DFT results

Hf$_7$C$_5$Cl$_4$ (space group P3m1); r2SCAN; spectral width of the hyperbolic region: 0.14 eV; CIELAB chroma: 4; lightness index L*: 61; CIE a*: -2; colour coordinate b*: -3; plasma energy (minimum over polarisation directions): 0.17 eV
Ra$_2$SiO$_4$ (space group P-3m1); r2SCAN; bulk modulus B$_0$: 61 GPa
Ti$_8$O$_5$N$_3$F$_8$ (space group P4/mmm), wavelength: 555, thickness: 200; PBEsol; CIE a*: 1; colour coordinate b*: -14; CIELAB chroma: 14; solar absorptivity of a planar surface: 57 %; visible light transmittance of a film 200 nm thick: 9 %; spectral width of the hyperbolic region: 0.28 eV
Ga2OF4 (space group P-1), (1-10) surface; r2SCAN+rVV10; surface energy: 0.93 J/m²
CoBe$_2$ (space group P-62m); r2SCAN; formation energy from the elements: -0.19 eV/atom
antiperovskite Ni$_3$ZnN, spin-orbit: if heavy; linear response in r2SCAN; electron-phonon coupling constant: 0.99
BaAl$_2$Sb$_2$O$_7$ (space group R32); r2SCAN+rVV10; bulk modulus B$_0$: 64 GPa
ThOs$_2$P$_2$ (space group Pnma), temperature: 300; Boltzmann equation in r2SCAN; isotropic average of the lattice thermal conductivity at 300 K at the r2SCAN level: 9.9 W m⁻¹ K⁻¹; smallest eigenvalue of the κ$_L$ tensor at 300 K (r2SCAN-BTE): 8.53 W m⁻¹ K⁻¹; κ$_L$,max/κ$_L$,min at 300 K (r2SCAN, BTE): 1.42; average relative linewidth ⟨Γ/ω⟩ at 300 K from the r2SCAN phonon Boltzmann equation: 0.66 %; fractional contribution of intermode tunnelling to κ$_{ph}$ at T = 300 K from the phonon Boltzmann equation in r2SCAN: 1.39 %
(1 1 0) InRh$_3$S$_6$ surface (space group I4$_1$/amd); r2SCAN+rVV10 (remark: may be polar); surface energy: 0.95 J/m²
BaFe$_2$N$_2$ (space group Cmmm); HSE06; computed E$_g$^dir: 0.36 eV
AgCu$_2$PSe$_4$ (space group I-42m); r2SCAN with the gap of HSE06, with independent particles; maximum principal index of refraction at λ = 1550 nm: 3.09
(1 0 -1) K$_2$HgZn$_2$SnTe$_6$ surface (space group C2/c); r2SCAN+rVV10 (remark: perhaps lowered by a distortion); surface energy: 0.35 J/m²